At the r2SCAN level, Zr4Ti3VAs4 (C2/m, #12) shows a DOS near EF (about ±0.4 eV) of 0.512 states/eV per atom, a highest zone-center phonon frequency of the computed cell of 347.9 cm⁻¹ and an energy relative to the composition-weighted average of ZrTiAs and ZrVAs in their I4/mmm forms of -4.399 meV atom⁻¹.
According to HSE12s, NiCuGaAl (F-43m, #216) has a computed E_gap of 0.00 eV.
At the r2SCAN level, HfSn2 (I4/mcm) shows a lowest q = 0 optical phonon frequency ν_opt (minus sign if imaginary) of 58.64 cm⁻¹.
At the r2SCAN level, TiV5Al2C4 (P3m1, #156) shows a DOS near EF (about ±0.4 eV) of 0.430 states/eV per atom.